DFT results

## a-SiO₂ with CH₃ bonded to surface Si at 4.1 groups/nm², surface Si atom (bonded to 2 O and C, and to Cl of the adsorbate; 1.9 Å below the adsorbate-free surface's top heavy atom) beside reacted ZrCl4 (split into Cl3Zr (on O) and Cl (on Si)), θ = 0.69 nm⁻²
HSE06 ΔSCF on r2SCAN+rVV10 geometries results
remark: its lab check passed, but had no case like this; one small patch, and a learned potential made the glass; other products may be lower
silicon 2p3/2 ionisation energy referred to the adsorbate-free surface's vacuum level after calibration against a single measured line: 107.63 eV
Si 2p3/2 binding energy shift relative to the substrate peak: -0.47 eV

## Cl/Si(100)-(2×1) (1 ML, one Cl per dimer atom), Si atom (in SiH3; bonded to 3 H, and to Si of the surface) of reacted Si2H6 (split into ClH3Si (with Cl from the slab, with no bond to the surface) and SiH3 (on Si)), θ = 0.85 nm⁻²
PBEsol ΔSCF on r2SCAN+rVV10 geometries results
remark: its lab check passed, but had no case like this; other products may be lower
silicon 2p3/2 ionisation energy referred to the adsorbate-free surface's vacuum level after calibration against a single measured line: 105.27 eV
Si 2p3/2 binding energy shift relative to the substrate peak: 0.26 eV

## clean NiSi(010) (Pnma setting, b the shortest axis), surface Si atom (bonded to 4 Ni and Si, and to N of the adsorbate; 0.2 Å above the adsorbate-free surface's top heavy atom; one of 2 alike) beside reacted N2H4 (split into 2 × NH2 (on Si)), θ = 0.89 nm⁻²
RPBE ΔSCF on r2SCAN+rVV10 geometries results
remark: its lab check passed, but had no case like this; the thin slab distorts; the surface is metastable, as it has a lower form; other products may be lower
Si 2p3/2 core-electron binding energy (CEBE) from EF on a scale anchored to one measured line: 99.65 eV
Si 2p3/2 binding energy shift relative to the substrate peak: -0.03 eV

## amorphous Si₃N₄ (NH₂: 4.3 nm⁻², NH: 4.3 nm⁻²), surface Si atom (bonded to 3 N, and to O of the adsorbate; 2.4 Å below the adsorbate-free surface's top heavy atom) beside reacted CO2 (turned into CH2NO2 (with NH2 from the slab, on Si)), θ = 0.86 nm⁻²
HSE06 ΔSCF on r2SCAN+rVV10 geometries results
remark: its lab check passed, but had no case like this; one small patch, and a learned potential made the glass; the surface is metastable, as it has a lower form; other products may be lower
silicon 2p3/2 ionisation energy referred to the adsorbate-free surface's vacuum level after calibration against a single measured line: 105.63 eV
Si 2p3/2 binding energy shift relative to the substrate peak: 0.36 eV

## clean C54-TiSi₂(001), surface Si atom (bonded to Si and 4 Ti, and to Ta of the adsorbate; level with the adsorbate-free surface's top heavy atom; one of 2 alike) beside reacted Ta(NtBu)(NEt2)3 (split into C12H29N3Ta (on Si and Ti) and C4H10N (on Si and Ti)), θ = 0.64 nm⁻²
r2SCAN ΔSCF on r2SCAN+rVV10 geometries results
remark: its lab check passed, but had no case like this; the thin slab distorts; the surface is metastable, as it has a lower form; other products may be lower
Si 2p3/2 core-electron binding energy (CEBE) from EF on a scale anchored to one measured line: 98.54 eV
Si 2p3/2 binding energy shift relative to the substrate peak: -0.43 eV
initial-state Si 2p3/2 chemical shift referenced to the substrate signal: -0.31 eV
Si 2p3/2 final-state shift vs. the substrate line: -0.12 eV